LDA gives I on the Se site (site 3 of 3) in ordered TiSe₁.₅Te₀.₅ [P3m1] (site fraction 1/12) (remark: doubtful: it includes the strain energy of another functional's geometry) a substitutional energy of -0.24 eV.
HSE03 gives a 2D sheet of ordered WS₁.₅Te₀.₅ [Pmc2₁] (2 ML) (remark: doubtful) an E_vac − E_VBM of 4.21 eV.
PBEsol gives YSc₄Al₂N₇ [Cm] a theoretical energy gap between occupied and unoccupied states of 0.192 eV.
PBEsol gives a slab cut parallel to the (110) plane of BeFeNiSi (~8 Å thick, outermost Be replaced by Zn) a nearest-neighbor distance averaged over all atoms of 2.296 Å, a thickness between the outermost atoms of 6.850 Å and a shortest interatomic distance between a substituted site and the remainder of the film of 2.429 Å.
PBEsol gives a neutral Si self-interstitial in ordered Ge₀.₆₂₅Si₀.₃₇₅ [Pmm2] (32-atom supercell, Si-rich conditions) an E_form of 3.41 eV.
PBE gives YSc3InN5 [R3m] a theoretical width of the largest electronic gap close to EF of 0.539 eV and a theoretical energy gap between occupied and unoccupied states of 0.539 eV.
HSE06 gives a neutral Se vacancy in a sheet of molybdenum diselenide (36-atom simulation cell) a theoretical width of the largest electronic gap close to EF of 1.673 eV and a theoretical energy gap between occupied and unoccupied states of 1.673 eV.
r2SCAN+rVV10 predicts that the TiGe₂O₆(001) surface [C2] (17.3 Å thick layer) (remark: doubtful: it includes the strain energy of another functional's geometry) has a γ_surf of 0.90 J/m².